alpha-Al2O3 [R-3c], C on O's site next to Y on Al's site, in its lowest form at each charge
functional: DFT-r2SCAN
remark: not checked against measurements
defect relaxation volume in charge state -1 at EF = E_VBM: 20.2 Å3
defect relaxation volume in charge state -1 at EF = E_CBM: 12.2 Å3